r2SCAN predicts that BaMg3Ag2 [No. 191] has a formation energy of -0.2 eV per atom. r2SCAN predicts that silver chromium thiophosphate (AgCrP2S6) [No. 146] has a formation energy of -0.5 eV per atom. PBEsol predicts that iron monoboride (FeB) [No. 62] has a formation energy of -0.4 eV per atom. Experimentally, it has a formation enthalpy of -71.1 kJ/mol (298 K). r²SCAN+rVV10 predicts that Cs2HgGeTe4 [Fddd] has a formation energy of -0.7 eV per atom. r²SCAN+rVV10 gives aluminium monotelluride (AlTe) [No. 160] a formation energy of -0.4 eV per atom. r²SCAN+D3 predicts that Ba3C [No. 193] has a formation energy of 0.3 eV per atom. r²SCAN+U predicts that cobalt(II) metavanadate (CoV2O6) [No. 60] has a formation energy of -2.1 eV per atom. r²SCANh predicts that GeSi4As4 [I-4] has a formation energy of -0.1 eV per atom. r²SCANh gives chalcopyrite-type ZGP a formation energy of -0.3 eV per atom. Measurements on it find a formation enthalpy of -96.7 kJ/mol. r²SCAN+rVV10 gives Cd2Se3S [Cm] a formation energy of -0.4 eV per atom. r2SCAN predicts that Cd4Sn3 [R-3m] has a formation energy of 0.1 eV per atom. r2SCAN gives ScHf4N4 [No. 87] a formation energy of -1.8 eV per atom. r²SCAN+rVV10 gives Mn3VS4 [No. 221] a formation energy of -1.1 eV per atom. HSEsol gives orthorhombic germanium monoselenide a formation energy of -0.2 eV per atom. Measurements on it find a formation enthalpy of -50.3 kJ/mol (298.15 K, fluorine combustion calorimetry). r²SCAN+U gives NiGe2SiO7 [No. 1] a formation energy of -2.1 eV per atom. r2SCAN predicts that LaMg2NbN4 [No. 152] has a formation energy of -1.3 eV per atom. r2SCAN predicts that Rb2MgCl4 [Pnma] has a formation energy of -2.2 eV per atom. r²SCAN+U predicts that BaCu2GeO4 [I41/acd] has a formation energy of -1.7 eV per atom. PBE0 gives Er2W3O12 [No. 230] a formation energy of -2.7 eV per atom. r2SCAN gives cobalt(IV) oxide (CoO2) [No. 58] a formation energy of -1.1 eV per atom. r2SCAN gives Y2Rh2Sn [No. 127] a formation energy of -0.8 eV per atom. r2SCAN predicts that Ca2Th3BAs3 [P63/mcm] has a formation energy of -1.0 eV per atom. r²SCANh gives CdGaPS [No. 160] a formation energy of -0.7 eV per atom. HSE06 predicts that PbTiO3 [R3m] has a formation energy of -2.4 eV per atom. Measurements on PbTiO3 (distorted CaTiO3 type, P4mm) find a formation enthalpy of -286.5 kcal/mol (298 K). r2SCAN predicts that ordered Hf0.5Ti0.5N [No. 227] has a formation energy of -1.9 eV per atom. HSE06+D3 predicts that cuprous nitrate (CuNO3) [No. 62] has a formation energy of -0.2 eV per atom. r²SCAN+rVV10 predicts that Zn2NI [No. 61] has a formation energy of -0.3 eV per atom. r2SCAN gives Y2Ir3Cu [No. 212] a formation energy of -0.8 eV per atom. r2SCAN predicts that iron diboride (FeB2) [No. 191] has a formation energy of 0.1 eV per atom. r²SCAN+rVV10 predicts that LiMg4Ru2H13 [P63/mmc] has a formation energy of -0.4 eV per atom. r2SCAN predicts that silver monoxide (AgO) [No. 131] has a formation energy of -0.2 eV per atom. As measured, Ag2O2 (P21/c) has a formation enthalpy of -5.8 kcal/mol (298 K). rev-vdW-DF2 gives WAlP2S [No. 164] a formation energy of -0.6 eV per atom.